## hexagonal ZnO (P63mc) with Ge substituting for 2.78% of the Zn atoms (1.2×10²¹ cm⁻³), periodic charge-neutral doping, pristine r2SCAN lattice constants, SOC not included
LAK on r2SCAN geometries results
remark: not checked against measurements; the Fermi level is uncertain
Fermi level relative to the conduction band minimum: 1.641 eV